Simulation summary

Q: What does r²SCAN+D3 give for NaBa₄Sb₃O₁₂ in Im-3m, #229?
A: The static k value is 21.4.
In the lab, NaBa4Sb3O12 (Im-3m) shows a static permittivity of 14.8 (cubic, at 1 MHz).

Q: What does r²SCAN+D4 give for NaH3Se2O6 in P21/c?
A: The formation energy from the elements is -1.10 eV atom⁻¹.
When it is measured, the formation enthalpy is -1316.6 kJ/mol, or -1.1372 eV/atom (single crystal, 298.15 K, solution/reaction calorimetry).

Task: estimate the MS2 result for Ba (barium metal) in Im-3m, #229.
Answer: lattice parameter a 5.030 angstrom
In the lab, it shows a = 5.02 Å (bcc, 298 K).

Q: What does DFT (PBE) give for intermetallic Zr₅Sn₃ in P6₃/mcm, #193?
A: The mean atomic volume is 22.9 Å³ per atom.

Task: estimate the HSEsol result for CaFeSi2O6 in C2/c.
Answer: C33 268 GPa, C44 67.3 GPa and C66 35.7 GPa

Task: estimate the DFT (PBEsol) result for Ba6Al4(B6O13)(B6O14)(BO3)2 in P-1.
Answer: lattice parameter a 7.021 angstrom, b-axis length 13.874 angstrom, c lattice constant 14.671 angstrom, lattice angle α 86.43 °, β 89.21 ° and angle between the a and b axes 83.70 °

Q: What does revPBE+D3 give for elpasolite cesium sodium iron chloride (remark: the highest polar mode's)?
A: The zone-centre transverse optical phonon frequency is 231 cm-1.

Task: estimate the hybrid DFT (HSE06) result for Cs₂CdGe₃S₈ in P2₁2₁2₁, #19.
Answer: computed direct gap Eg^dir 3.59 eV
As measured, Cs2CdGe3S8 (P212121) has a band gap of 3.38 eV (orthorhombic).